Simulation summary

Q: What does DFT (PBEsol) give for a (100)-oriented ordered CoGe0.4Si0.6 surface (C2/m) (film thickness 6.0 Å)?
A: The work function is 4.85 eV.

Q: What does DFT (PBE) give for a slab cut parallel to the (001) plane of TiSi2 (thickness ~9 Å, Hf replacing the outermost Ti atoms)?
A: The work function is 3.61 eV.

Task: estimate the DFT (PBEsol) result for neutral Li at an interstitial site (Li_i) in ordered In1.5Al0.5O3 (R3) (40-atom supercell).
Answer: largest shift of a host atom 0.331 Å

Q: What does MACE-MPA-0 (machine-learned potential) give for a (11-20)-oriented Si2CGe surface (P3m1) (film thickness 6.9 Å)?
A: The surface energy is 0.71 J/m².

Q: What does r2SCAN+D3(BJ) give for BiSbSeTe2 (Pm)?
A: The energy of formation is -0.25 eV per atom.

Q: What does r2SCAN+SOC give for a neutral Ta-on-W antisite (TaW) in WTaC (P3m1) (27-atom supercell, referenced to the pure elements) (remark: doubtful: it includes the strain energy of another functional's geometry)?
A: The defect formation energy is -1.04 eV.

Q: What does DFT (PBE) give for a (11-20)-oriented ordered InP0.5Sb0.5 surface (R3m) (film thickness 6.6 Å)?
A: The electron affinity is 4.53 eV.

Task: estimate the HSE06@PBE result for a (11-20)-oriented ZnSiN2 surface (R3m) (film thickness 6.1 Å).
Answer: calculated smallest direct gap 2.854 eV